[r2SCAN] CaMg3Ni (Cmmm, no. 65): mean net atomic charge of Ca from Bader analysis = 1.27 e, mean net atomic charge of Mg from Bader analysis = 0.75 e, mean net atomic charge of Ni from Bader analysis = -3.52 e
[r2SCAN] Na3PaHf2S6 (C2/m, no. 12): net magnetization = 0.00 Bohr magnetons per atom
[HSE06] SnMoO2 (P2/c, no. 13): magnitude of the largest Mo magnetic moment within atomic spheres = 1.71 μ_B
[r2SCAN] Y3Mg3CuZnGa (P-6, no. 174): closest Mg–Cu contact distance = 2.78 angstrom, closest Mg–Zn contact distance = 2.83 angstrom, closest Mg–Ga contact distance = 2.84 angstrom, closest Y–Cu contact distance = 3.01 angstrom
[r2SCAN] MnRh3 (Pmmn, no. 59): EFG tensor eigenvalue Vzz for Mn = 0.20 ×10²¹ V/m², quadrupole asymmetry parameter for manganese = 0.29, unsigned quadrupole coupling constant (QCC) of Mn = 1.62 MHz, highest Mn NQR frequency = 0.478 MHz
[r2SCAN] HfZr2O (Pnna, no. 52): bare Drude plasma energy = 2.88 eV, minimum principal-axis bare plasma energy ħω_p,min = 1.46 eV, energy of the lowest plasmon mode = 15.89 eV, solar absorptance αs (opaque) = 47 %, VLT (10 nm film) = 23 %, spectral width of the hyperbolic regime = 0.01 eV
[r2SCAN] V2Pd9Sn (P4/mmm): EFG tensor eigenvalue Vzz for V = -2.52 ×10²¹ V/m², quadrupole asymmetry parameter for vanadium = 0.00, unsigned quadrupole coupling constant (QCC) of V = 3.17 MHz, highest V NQR frequency = 0.679 MHz, EFG tensor eigenvalue Vzz for Sn = 0.86 ×10²¹ V/m², quadrupole asymmetry parameter for tin = 0.00
[r2SCAN] Rb2IrAgH6 (P-3m1, no. 164): n(H 1s) per atom summed over filled states = 1.3, mean energy of the filled hydrogen 1s states measured from the valence band edge = -2.78 eV
[r²SCAN+rVV10] C7H13BF3N (P21/m): energy separation between the two highest valence bands = 0.00 eV
[r2SCAN] Ca2InSi2 (Cmmm, no. 65): free-carrier plasma frequency = 4.51 eV, rms electron group velocity at EF = 7.28 ×10⁵ m/s, interconnect figure of merit ρλ = 18.4 ×10⁻¹⁶ Ω m², smallest principal plasma frequency = 4.24 eV, ħω_p (max) = 4.89 eV, ρλ product along the best axis = 16.7 ×10⁻¹⁶ Ω m²
[r2SCAN] Pt2GaSi (Pmmn): DOS at EF with SOC = 0.32 per eV per atom
[r2SCAN] Ba2Ag5AmS6 (C2/m, no. 12): occupied Am 5f band centre relative to EF = -1.06 eV, n(S 3p) per atom summed over filled states = 5.0, occupied S 3p band centre relative to EF = -2.84 eV